Simulation summary

We ran r2SCAN+D3(BJ) on a neutral vacant Se site (VSe) (next to 3 Bi) in trigonal In2Bi2Se5 in P-3m1 (pure-element reservoirs, 36-atom supercell) and found that its ΔEf is 1.61 eV.
When tetragonal Sc2BiO in P4/nmm is calculated with HSE06 (remark: doubtful: it includes the strain energy of another functional's geometry), the formation energy per atom is -1.94 eV per atom.